Calculated properties

At the transition-state theory on rev-vdW-DF2//r²SCAN+rVV10 level, the reaction PhPO3H2 → C6H6O3P* + H* (by O-H scission, opening one of the surface's Si-O bonds; PhPO3H2 = phenylphosphonic acid) on a-SiO₂ with an OH site density of 4.1 sites/nm² (1.45 nm² cell, gas at 10 Pa) (remark: this method missed its lab check on sticking probabilities; one patch of a glass that a learned potential made; the product can fall back, so it assumes a further step that takes 1 s; the slab has a lower form; with estimated vibrations) shows a log10(r_net / s⁻¹) per site at 150 °C, competing reactions neglected of -5.4, a log10(r_net / s⁻¹) per site at 250 °C, competing reactions neglected of -5.8, a log10(r_net / s⁻¹) per site at 350 °C, competing reactions neglected of -7.5 and a log10(r_net / s⁻¹) per site at 450 °C, competing reactions neglected of -8.7.

According to LAK on r²SCAN geometries, an O atom (bonded to 3 In and 1 Zn; 2.57 Å from the defect) at an O vacancy (charge +2; the missing O was bonded to 1 In, 1 Ga and 2 Zn; nearest metals Zn at 1.6 Å, In at 2.3 Å, Zn at 2.3 Å, Ga at 2.7 Å and In at 3.4 Å) in InGaZnO₄ quenched into the amorphous state at 270 K ps⁻¹ (remark: such values missed their lab check; a learned potential made the glass) has a ¹⁷O quadrupolar coupling constant C_Q of 2.38 MHz.

According to HSE06-D3(BJ)//r²SCAN+rVV10, the reaction [C6H5N]H* + Hf(NEtMe)4 → [C6H5N]Hf(NEtMe)3* + HNEtMe (Hf(NEtMe)4 = tetrakis(ethylmethylamido)hafnium) at a full inhibitor layer of aniline (bound by aniline + OH* → C6H6N* + H2O; 4.2 per nm²) on a-HfO₂ with an OH site density of 6.7 sites/nm² (1.19 nm² cell) (remark: not checked against measurements; a higher saddle may lie on the way; an unconfirmed saddle; crowded by its periodic images; one patch of a glass that a learned potential made) has an activation energy from the adsorbed state of 2.58 eV.